Computed values

r2SCAN predicts that Fe5Hf4V (P4/mmm, #123) has a plasma frequency of 3.57 eV, an rms electron group velocity at E_F of 3.83 ×10⁵ m/s, a ρλ of 16.8 ×10⁻¹⁶ Ω m², a minimum plasma frequency of 2.34 eV, a largest principal plasma frequency of 4.04 eV and a resistivity scaling figure of merit ρλ for the best axis of 13.0 ×10⁻¹⁶ Ω m².

r2SCAN gives La2NiRh (P21/m, #11) a plasma frequency of 4.22 eV, an rms electron group velocity at E_F of 5.25 ×10⁵ m/s, a ρλ of 15.1 ×10⁻¹⁶ Ω m², a minimum plasma frequency of 3.36 eV, a largest principal plasma frequency of 4.65 eV and a resistivity scaling figure of merit ρλ for the best axis of 12.7 ×10⁻¹⁶ Ω m².

r2SCAN gives YbAgSb (Pnma) a plasma frequency of 1.37 eV, an rms electron group velocity at E_F of 2.62 ×10⁵ m/s, a ρλ of 80.6 ×10⁻¹⁶ Ω m², a minimum plasma frequency of 0.97 eV, a largest principal plasma frequency of 1.61 eV and a resistivity scaling figure of merit ρλ for the best axis of 65.9 ×10⁻¹⁶ Ω m².

r2SCAN gives Mo6TaW5 (Immm, #71) a plasma frequency of 6.28 eV, an rms electron group velocity at E_F of 7.38 ×10⁵ m/s, a ρλ of 9.91 ×10⁻¹⁶ Ω m², a minimum plasma frequency of 6.16 eV, a largest principal plasma frequency of 6.35 eV and a resistivity scaling figure of merit ρλ for the best axis of 9.67 ×10⁻¹⁶ Ω m².

r2SCAN gives CaRhAlSi2 (I-4m2) a plasma frequency of 4.11 eV, an rms electron group velocity at E_F of 6.68 ×10⁵ m/s, a ρλ of 20.3 ×10⁻¹⁶ Ω m², a minimum plasma frequency of 3.31 eV, a largest principal plasma frequency of 4.46 eV and a resistivity scaling figure of merit ρλ for the best axis of 17.5 ×10⁻¹⁶ Ω m².

r2SCAN gives Pd8SSb2 (C2/m, #12) a plasma frequency of 3.63 eV, an rms electron group velocity at E_F of 4.87 ×10⁵ m/s, a ρλ of 19.1 ×10⁻¹⁶ Ω m², a minimum plasma frequency of 2.54 eV, a largest principal plasma frequency of 4.34 eV and a resistivity scaling figure of merit ρλ for the best axis of 14.4 ×10⁻¹⁶ Ω m².

r2SCAN predicts that BaCa7Mg5 (Imm2, #44) has a plasma frequency of 2.63 eV, an rms electron group velocity at E_F of 3.08 ×10⁵ m/s, a ρλ of 24.5 ×10⁻¹⁶ Ω m², a minimum plasma frequency of 2.16 eV, a largest principal plasma frequency of 3.18 eV and a resistivity scaling figure of merit ρλ for the best axis of 18.2 ×10⁻¹⁶ Ω m².

r²SCAN+U predicts that CoO8Tc2Tl (C2/m, #12) has a plasma frequency of 0.59 eV, an rms electron group velocity at E_F of 1.02 ×10⁵ m/s, a ρλ of 158 ×10⁻¹⁶ Ω m², a minimum plasma frequency of 0.46 eV, a largest principal plasma frequency of 0.72 eV and a resistivity scaling figure of merit ρλ for the best axis of 115 ×10⁻¹⁶ Ω m².

r2SCAN predicts that BaInSn (Imm2, #44) has a plasma frequency of 1.37 eV, an rms electron group velocity at E_F of 4.78 ×10⁵ m/s, a ρλ of 133 ×10⁻¹⁶ Ω m², a minimum plasma frequency of 1.14 eV, a largest principal plasma frequency of 1.56 eV and a resistivity scaling figure of merit ρλ for the best axis of 108 ×10⁻¹⁶ Ω m².

r2SCAN gives B3Ca4MgN6 (Im-3m, #229) a plasma frequency of 1.68 eV, an rms electron group velocity at E_F of 1.43 ×10⁵ m/s and a ρλ of 28.9 ×10⁻¹⁶ Ω m².

r2SCAN predicts that Sc (Fm-3m, #225) has a plasma frequency of 3.67 eV, an rms electron group velocity at E_F of 3.70 ×10⁵ m/s, a ρλ of 13.7 ×10⁻¹⁶ Ω m² and a spin polarization of the current of 28 %.

r2SCAN predicts that YAu3Si2 (C2/m) has a plasma frequency of 3.73 eV, an rms electron group velocity at E_F of 5.54 ×10⁵ m/s, a ρλ of 21.5 ×10⁻¹⁶ Ω m², a minimum plasma frequency of 2.98 eV, a largest principal plasma frequency of 4.76 eV and a resistivity scaling figure of merit ρλ for the best axis of 14.4 ×10⁻¹⁶ Ω m².

r2SCAN predicts that Ca2In3MgPt2 (Cm, #8) has a plasma frequency of 4.22 eV, an rms electron group velocity at E_F of 5.83 ×10⁵ m/s, a ρλ of 17.3 ×10⁻¹⁶ Ω m², a minimum plasma frequency of 3.33 eV, a largest principal plasma frequency of 4.86 eV and a resistivity scaling figure of merit ρλ for the best axis of 12.8 ×10⁻¹⁶ Ω m².

r²SCAN+rVV10 gives Br3FK9O2 (P-3m1, #164) a plasma frequency of 1.97 eV, an rms electron group velocity at E_F of 6.08 ×10⁵ m/s, a ρλ of 77.2 ×10⁻¹⁶ Ω m², a minimum plasma frequency of 1.73 eV, a largest principal plasma frequency of 2.08 eV and a resistivity scaling figure of merit ρλ for the best axis of 69.7 ×10⁻¹⁶ Ω m².

r2SCAN predicts that SbSnTi (Fddd, #70) has a plasma frequency of 3.26 eV, an rms electron group velocity at E_F of 4.21 ×10⁵ m/s, a ρλ of 21.6 ×10⁻¹⁶ Ω m², a minimum plasma frequency of 2.77 eV, a largest principal plasma frequency of 3.48 eV and a resistivity scaling figure of merit ρλ for the best axis of 18.5 ×10⁻¹⁶ Ω m².

r2SCAN gives GaIrRuSi (F-43m, #216) a plasma frequency of 4.34 eV, an rms electron group velocity at E_F of 8.66 ×10⁵ m/s and a ρλ of 25.3 ×10⁻¹⁶ Ω m².

r2SCAN predicts that Pd4Au3Zn2 (C2/m) has a plasma frequency of 5.85 eV, an rms electron group velocity at E_F of 8.73 ×10⁵ m/s, a ρλ of 13.1 ×10⁻¹⁶ Ω m², a minimum plasma frequency of 5.03 eV, a largest principal plasma frequency of 6.85 eV and a resistivity scaling figure of merit ρλ for the best axis of 9.93 ×10⁻¹⁶ Ω m².

r²SCAN+rVV10 gives Hf3S8Sb (R-3m, #166) a plasma frequency of 1.99 eV, an rms electron group velocity at E_F of 4.98 ×10⁵ m/s, a ρλ of 62.5 ×10⁻¹⁶ Ω m², a minimum plasma frequency of 0.38 eV, a largest principal plasma frequency of 2.43 eV and a resistivity scaling figure of merit ρλ for the best axis of 42.2 ×10⁻¹⁶ Ω m².

r²SCAN+U gives UNp2F11 (Ibam) a plasma frequency of 0.34 eV, an rms electron group velocity at E_F of 0.52 ×10⁵ m/s, a ρλ of 239 ×10⁻¹⁶ Ω m², a minimum plasma frequency of 0.04 eV, a largest principal plasma frequency of 0.51 eV and a resistivity scaling figure of merit ρλ for the best axis of 116 ×10⁻¹⁶ Ω m².

r2SCAN predicts that Ir6Si4Y (P-6m2, #187) has a plasma frequency of 2.73 eV, an rms electron group velocity at E_F of 3.79 ×10⁵ m/s, a ρλ of 28.5 ×10⁻¹⁶ Ω m², a minimum plasma frequency of 2.45 eV, a largest principal plasma frequency of 3.23 eV and a resistivity scaling figure of merit ρλ for the best axis of 22.8 ×10⁻¹⁶ Ω m².

r2SCAN predicts that Mg3Cu5 (P4/mmm) has a plasma frequency of 7.88 eV, an rms electron group velocity at E_F of 10.7 ×10⁵ m/s, a ρλ of 8.79 ×10⁻¹⁶ Ω m², a minimum plasma frequency of 7.85 eV, a largest principal plasma frequency of 7.90 eV and a resistivity scaling figure of merit ρλ for the best axis of 8.48 ×10⁻¹⁶ Ω m².

r2SCAN gives Sc5ZrNi6 (Cmmm) a plasma frequency of 5.43 eV, an rms electron group velocity at E_F of 5.08 ×10⁵ m/s, a ρλ of 8.75 ×10⁻¹⁶ Ω m², a minimum plasma frequency of 5.26 eV, a largest principal plasma frequency of 5.60 eV and a resistivity scaling figure of merit ρλ for the best axis of 8.23 ×10⁻¹⁶ Ω m².

r2SCAN predicts that Hf3NTi (Pm-3m, #221) has a plasma frequency of 2.65 eV, an rms electron group velocity at E_F of 2.92 ×10⁵ m/s and a ρλ of 21.7 ×10⁻¹⁶ Ω m².

r2SCAN gives In4MgSr (Immm, #71) a plasma frequency of 4.70 eV, an rms electron group velocity at E_F of 8.02 ×10⁵ m/s, a ρλ of 18.8 ×10⁻¹⁶ Ω m², a minimum plasma frequency of 4.05 eV, a largest principal plasma frequency of 5.06 eV and a resistivity scaling figure of merit ρλ for the best axis of 16.5 ×10⁻¹⁶ Ω m².

r2SCAN gives Sr2Ni2Rh (Immm) a plasma frequency of 3.27 eV, an rms electron group velocity at E_F of 4.24 ×10⁵ m/s, a ρλ of 21.5 ×10⁻¹⁶ Ω m², a minimum plasma frequency of 1.39 eV, a largest principal plasma frequency of 4.47 eV and a resistivity scaling figure of merit ρλ for the best axis of 12.4 ×10⁻¹⁶ Ω m².

r2SCAN predicts that Ge2W (Pnma, #62) has a plasma frequency of 1.63 eV, an rms electron group velocity at E_F of 3.77 ×10⁵ m/s, a ρλ of 73.6 ×10⁻¹⁶ Ω m², a minimum plasma frequency of 1.47 eV, a largest principal plasma frequency of 1.81 eV and a resistivity scaling figure of merit ρλ for the best axis of 58.8 ×10⁻¹⁶ Ω m².

r2SCAN gives In2LaPd3 (Pnma, #62) a plasma frequency of 3.18 eV, an rms electron group velocity at E_F of 4.36 ×10⁵ m/s, a ρλ of 23.1 ×10⁻¹⁶ Ω m², a minimum plasma frequency of 2.29 eV, a largest principal plasma frequency of 4.18 eV and a resistivity scaling figure of merit ρλ for the best axis of 14.0 ×10⁻¹⁶ Ω m².

r2SCAN predicts that La3Rh (Cmcm, #63) has a plasma frequency of 2.81 eV, an rms electron group velocity at E_F of 2.88 ×10⁵ m/s, a ρλ of 19.4 ×10⁻¹⁶ Ω m², a minimum plasma frequency of 2.67 eV, a largest principal plasma frequency of 2.98 eV and a resistivity scaling figure of merit ρλ for the best axis of 17.4 ×10⁻¹⁶ Ω m².

r2SCAN gives SrZn3 (Pnma) a plasma frequency of 3.62 eV, an rms electron group velocity at E_F of 4.71 ×10⁵ m/s, a ρλ of 19.6 ×10⁻¹⁶ Ω m², a minimum plasma frequency of 3.34 eV, a largest principal plasma frequency of 3.82 eV and a resistivity scaling figure of merit ρλ for the best axis of 17.9 ×10⁻¹⁶ Ω m².

r²SCAN+rVV10 predicts that P2Se4Zr5 (R-3m, #166) has a plasma frequency of 2.21 eV, an rms electron group velocity at E_F of 3.71 ×10⁵ m/s, a ρλ of 47.3 ×10⁻¹⁶ Ω m², a minimum plasma frequency of 0.84 eV, a largest principal plasma frequency of 2.65 eV and a resistivity scaling figure of merit ρλ for the best axis of 34.4 ×10⁻¹⁶ Ω m².

r2SCAN gives Au5GeSn (P4/mmm, #123) a plasma frequency of 6.03 eV, an rms electron group velocity at E_F of 9.18 ×10⁵ m/s, a ρλ of 13.1 ×10⁻¹⁶ Ω m², a minimum plasma frequency of 5.10 eV, a largest principal plasma frequency of 6.45 eV and a resistivity scaling figure of merit ρλ for the best axis of 11.8 ×10⁻¹⁶ Ω m².

r²SCAN+rVV10 gives PdTeY2 (R3m, #160) a plasma frequency of 2.32 eV, an rms electron group velocity at E_F of 4.28 ×10⁵ m/s, a ρλ of 41.2 ×10⁻¹⁶ Ω m², a minimum plasma frequency of 2.18 eV, a largest principal plasma frequency of 2.39 eV and a resistivity scaling figure of merit ρλ for the best axis of 37.9 ×10⁻¹⁶ Ω m².